DFT results

Crystal	Space group	Functional	Mean surface energy of the equilibrium shape [J/m²]	Share of the equilibrium shape on its main form of face [%]	Flatness of the equilibrium shape	Elongation of the equilibrium shape	Sphericity of the equilibrium shape	Formation energy of a 5 nm particle [eV per atom]
Cu1 K2 O12 P4	P2₁/c	DFT-r2SCAN	0.26	59	2.59	1.21	0.72	-2.159